{"formula": "TiV7O12", "sg": "P1", "xc": "r2SCAN+U shifted to the HSE06 gap", "static refractive index n(0)": 2.88, "electronic dielectric constant": 8.28, "n(589 nm)": 2.59, "birefringence in the long-wavelength limit": 0.371, "birefringence Δn at 589 nm": 0.307, "lowest photon energy with direct absorption coefficient α_dir ≥ 1 μm⁻¹ [eV]": 1.15}
{"formula": "LaEuAl3O7", "sg": "P2_1", "xc": "r2SCAN shifted to the HSE06 gap", "static refractive index n(0)": 1.78, "electronic dielectric constant": 3.16, "n(589 nm)": 1.85, "birefringence in the long-wavelength limit": 0.034, "birefringence Δn at 589 nm": 0.062, "lowest photon energy with direct absorption coefficient α_dir ≥ 1 μm⁻¹ [eV]": 2.78}
{"formula": "K2MgZrMo4O16", "sg": "C2/m", "xc": "r2SCAN shifted to the HSE06 gap", "static refractive index n(0)": 1.85, "electronic dielectric constant": 3.41, "n(589 nm)": 1.89, "birefringence in the long-wavelength limit": 0.045, "birefringence Δn at 589 nm": 0.047, "Abbe number": 28}
{"formula": "RbAuPo", "sg": "Pmma", "xc": "r2SCAN+rVV10 shifted to the HSE06 gap", "static refractive index n(0)": 2.87, "electronic dielectric constant": 8.27, "n(589 nm)": 3.68, "birefringence in the long-wavelength limit": 1.102, "birefringence Δn at 589 nm": 2.182, "lowest photon energy with direct absorption coefficient α_dir ≥ 1 μm⁻¹ [eV]": 1.61}
{"formula": "MgSc2S4", "sg": "Pnma", "xc": "r2SCAN shifted to the HSE06 gap", "static refractive index n(0)": 2.43, "electronic dielectric constant": 5.92, "n(589 nm)": 2.60, "birefringence in the long-wavelength limit": 0.028, "birefringence Δn at 589 nm": 0.047, "Abbe number": 10}
{"formula": "lithium metaborate", "sg": "P2_1/c", "xc": "r2SCAN shifted to the HSE06 gap", "static refractive index n(0)": 1.57, "electronic dielectric constant": 2.45, "n(589 nm)": 1.58, "birefringence in the long-wavelength limit": 0.120, "birefringence Δn at 589 nm": 0.124, "Abbe number": 76}
{"formula": "Ra3SeS2", "sg": "P-3m1", "xc": "r2SCAN+rVV10 shifted to the HSE06 gap", "static refractive index n(0)": 2.11, "electronic dielectric constant": 4.46, "n(589 nm)": 2.21, "birefringence in the long-wavelength limit": 0.002, "birefringence Δn at 589 nm": 0.002, "Abbe number": 14}
{"formula": "In5GaS6", "sg": "P2_1/m", "xc": "r2SCAN shifted to the HSE06 gap", "static refractive index n(0)": 2.75, "electronic dielectric constant": 7.55, "n(589 nm)": 3.11, "birefringence in the long-wavelength limit": 0.123, "birefringence Δn at 589 nm": 0.317, "lowest photon energy with direct absorption coefficient α_dir ≥ 1 μm⁻¹ [eV]": 1.72}
{"formula": "Pb2NdAl3O8", "sg": "Pn-3m", "xc": "r2SCAN shifted to the HSE06 gap", "remark": "4f levels left out", "static refractive index n(0)": 1.89, "electronic dielectric constant": 3.59, "n(589 nm)": 1.94, "Abbe number": 28, "lowest photon energy with direct absorption coefficient α_dir ≥ 1 μm⁻¹ [eV]": 4.45, "theoretical absorption threshold measured from the band-gap energy [eV]": 0.38}
{"formula": "monoclinic Cu2SiS3", "xc": "r2SCAN shifted to the HSE06 gap", "static refractive index n(0)": 2.67, "electronic dielectric constant": 7.15, "n(589 nm)": 2.90, "birefringence in the long-wavelength limit": 0.040, "birefringence Δn at 589 nm": 0.113, "lowest photon energy with direct absorption coefficient α_dir ≥ 1 μm⁻¹ [eV]": 2.58}
{"formula": "LiPaVO5", "sg": "C2/c", "xc": "r2SCAN shifted to the HSE06 gap", "static refractive index n(0)": 2.02, "electronic dielectric constant": 4.09, "n(589 nm)": 2.26, "birefringence in the long-wavelength limit": 0.124, "birefringence Δn at 589 nm": 0.406, "lowest photon energy with direct absorption coefficient α_dir ≥ 1 μm⁻¹ [eV]": 2.25}
{"formula": "K4Mn2O7", "sg": "C2/m", "xc": "r2SCAN+U shifted to the HSE06 gap", "static refractive index n(0)": 1.81, "electronic dielectric constant": 3.28, "n(589 nm)": 1.87, "birefringence in the long-wavelength limit": 0.152, "birefringence Δn at 589 nm": 0.169, "Abbe number": 17}
{"formula": "ordered Cs0.5Rb0.5AlBr4", "sg": "R-3", "xc": "r2SCAN+rVV10 shifted to the HSE06 gap", "static refractive index n(0)": 1.70, "electronic dielectric constant": 2.88, "n(589 nm)": 1.72, "birefringence in the long-wavelength limit": 0.002, "birefringence Δn at 589 nm": 0.002, "Abbe number": 39}
{"formula": "tetragonal CsPb2Br5", "xc": "r2SCAN+rVV10 shifted to the HSE06 gap", "static refractive index n(0)": 2.16, "electronic dielectric constant": 4.65, "n(589 nm)": 2.25, "birefringence in the long-wavelength limit": 0.082, "birefringence Δn at 589 nm": 0.099, "Abbe number": 16}
{"formula": "NaBaP", "sg": "P-62m", "xc": "r2SCAN+rVV10 shifted to the HSE06 gap", "static refractive index n(0)": 2.70, "electronic dielectric constant": 7.28, "n(589 nm)": 3.25, "birefringence in the long-wavelength limit": 0.001, "birefringence Δn at 589 nm": 0.108, "lowest photon energy with direct absorption coefficient α_dir ≥ 1 μm⁻¹ [eV]": 1.67}
{"formula": "zinc nitride fluoride", "sg": "I-42d", "xc": "r2SCAN shifted to the HSE06 gap", "static refractive index n(0)": 2.03, "electronic dielectric constant": 4.13, "n(589 nm)": 2.17, "birefringence in the long-wavelength limit": 0.011, "birefringence Δn at 589 nm": 0.058, "lowest photon energy with direct absorption coefficient α_dir ≥ 1 μm⁻¹ [eV]": 2.45}